Calculated properties

compound & space group & case & functional & result \\
\hline
ordered Ta0.25Nb0.75N & No. 25 & - & DFT (PBEsol) & first-shell Ta bond distance (max.) 2.211 Å \\
TaNbP2 & Imm2 & - & DFT (PBE) & first-shell Ta bond distance (max.) 2.545 Å \\
TaW6Mo & P2/m & +1% biaxial strain in the (001) plane & DFT (PBEsol) & first-shell Ta bond distance (max.) 2.772 Å; εzz (z normal to the (001) plane) -0.834 % \\
1T'-tantalum(IV) telluride & - & -1.5% biaxial strain in the (001) plane & r2SCAN+D3(BJ) & first-shell Ta bond distance (max.) 2.910 Å; εzz (z normal to the (001) plane) 0.714 % \\
Sc2TaNbO8 & No. 3 & -1.2% uniaxial strain along [100] & DFT (PBEsol) & first-shell Ta bond distance (max.) 2.126 Å; average Poisson strain 0.503 % \\
Ti2TaAl3 & No. 47 & +2% biaxial strain in the (100) plane & DFT (PBEsol) & first-shell Ta bond distance (max.) 2.873 Å; εzz (z normal to the (100) plane) -0.999 % \\
La3TaO7 & No. 65 & - & DFT (PBE) & first-shell Ta bond distance (max.) 2.023 Å \\
HfTaSi & No. 38 & +1.5% uniaxial strain along [010] & DFT (PBE) & first-shell Ta bond distance (max.) 2.976 Å; average Poisson strain -0.587 % \\
ditantalum pentoxide & No. 65 & +0.8% biaxial strain in the (001) plane & DFT (PBEsol) & first-shell Ta bond distance (max.) 2.214 Å; εzz (z normal to the (001) plane) -0.086 % \\
YScTa2O8 & No. 3 & -1.6% biaxial strain in the (001) plane & DFT (PBEsol) & first-shell Ta bond distance (max.) 2.176 Å; εzz (z normal to the (001) plane) 1.039 % \\
AlTaO4 & Cmc21 & -1.5% biaxial strain in the (001) plane & DFT (PBEsol) & first-shell Ta bond distance (max.) 2.024 Å; εzz (z normal to the (001) plane) 1.926 % \\
Ta3Nb2C5 & C2/m & -1.2% biaxial strain in the (010) plane & DFT (PBEsol) & first-shell Ta bond distance (max.) 2.217 Å; εzz (z normal to the (010) plane) 0.799 % \\
Ta2NbN3 & No. 8 & +1% biaxial strain in the (001) plane & DFT (PBEsol) & first-shell Ta bond distance (max.) 2.242 Å; εzz (z normal to the (001) plane) -0.558 % \\
TaWN2 & Imm2 & - & DFT (PBE) & first-shell Ta bond distance (max.) 2.223 Å \\
Ta2Nb3TiC6 & Pm & -1.2% uniaxial strain along [010] & DFT (r2SCAN) & first-shell Ta bond distance (max.) 2.241 Å; average Poisson strain 0.268 % \\
TaMoN2 & Imm2 & - & DFT (PBEsol) & first-shell Ta bond distance (max.) 2.204 Å \\
Sr2AlTaO6 & C2/m & +3% uniaxial strain along [010] & DFT (PBEsol) & first-shell Ta bond distance (max.) 1.995 Å; average Poisson strain -0.656 % \\
ordered Ta1.5Nb1.5Si2 & No. 38 & +1.6% biaxial strain in the (001) plane & DFT (PBE) & first-shell Ta bond distance (max.) 2.724 Å; εzz (z normal to the (001) plane) -1.136 % \\
TiTaSi4 & No. 38 & - & DFT (PBEsol) & first-shell Ta bond distance (max.) 2.921 Å \\
TaNbO5 & Cmcm & - & DFT (PBE) & first-shell Ta bond distance (max.) 1.945 Å \\
TiTaSiGe & No. 25 & - & DFT (PBEsol) & first-shell Ta bond distance (max.) 3.099 Å \\
Ta2MoC3 & No. 12 & -0.75% uniaxial strain along [001] & DFT (r2SCAN) & first-shell Ta bond distance (max.) 2.260 Å; average Poisson strain 0.198 % \\
TiTa & No. 65 & - & DFT (PBEsol) & first-shell Ta bond distance (max.) 2.806 Å \\
TaTi3Si2Ge2 & Pmmm & - & DFT (r2SCAN) & first-shell Ta bond distance (max.) 2.951 Å \\